Simulation summary

At the transition-state theory on rev-vdW-DF2//r2SCAN+rVV10 level, the etch step H2O2(g) → H2O (near the surface, with no covalent bond to it) + O (on its neighbour Si and the site's own Si), with the surface's Si-Si (the named bond) parted (the first reaction of H2O2 near the Si-Si back bond of (*Si)3SiF) on Si(111) with one H on each top Si atom (1.15 nm^2 surface supercell) (remark: r2SCAN+rVV10 missed its lab check on barriers; another bond may react more easily) shows a log10(rate/s⁻¹) per free site, from the gas at 1 Torr and 25 °C of -4.9, a log10(rate/s⁻¹) per free site, from the gas at 1 Torr and 250 °C of -2.1, a log10(rate/s⁻¹) per free site, from the gas at 1 Torr and 600 °C of -0.3, a log10 of the surface reaction rate constant in s⁻¹ at 25 °C, from the adsorbed state of 2.0 and a log10 of the surface reaction rate constant in s⁻¹ at 250 °C, from the adsorbed state of 6.1.

At the transition-state theory on ωB97M-V//r2SCAN+rVV10 with a CCSD(T) cluster correction level, the etch step (*O)3Si(OH) + H2O(g) → (*O)2Si(OH)2 + *OH (H2O breaking the Si-O back bond) on hydroxylated α-cristobalite SiO<sub>2</sub>(101) with 4.9 single silanols per nm² (1.63 nm^2 surface supercell) (remark: r2SCAN+rVV10 missed its lab check on barriers) shows a log10(rate/s⁻¹) per free site, from the gas at 1 Torr and 25 °C of -18.3, a log10(rate/s⁻¹) per free site, from the gas at 1 Torr and 250 °C of -9.8, a log10(rate/s⁻¹) per free site, from the gas at 1 Torr and 600 °C of -5.2, a log10 of the surface reaction rate constant in s⁻¹ at 25 °C, from the adsorbed state of -17.4, a log10 of the surface reaction rate constant in s⁻¹ at 250 °C, from the adsorbed state of -4.7 and a log10 of the surface reaction rate constant in s⁻¹ at 600 °C, from the adsorbed state of 2.1.